Calculated properties

Formula; Space group; Functional; Result
monoclinic Ba2O3Zn; C2/c; r²SCAN; "ρ 6.17 g/cm3; energy above the convex hull of competing phases -28 meV per atom; atomization energy per atom 4.80 eV atom⁻¹"
orthorhombic NaO6Pt3; Cmmm; r²SCAN; "ρ 10.12 g/cm3; energy above the convex hull of competing phases -21 meV per atom; atomization energy per atom 4.38 eV atom⁻¹; total DOS at the Fermi energy 0.16 per eV per atom"
tetragonal Cu3NbO4; I-42m; r²SCAN; "ρ 5.84 g/cm3; energy above the convex hull of competing phases 203 meV per atom; atomization energy per atom 5.02 eV atom⁻¹"
orthorhombic BiSe4Y6; Cmcm; r²SCAN; "ρ 6.19 g/cm3; energy above the convex hull of competing phases 3 meV per atom; atomization energy per atom 5.05 eV atom⁻¹; total DOS at the Fermi energy 0.56 per eV per atom"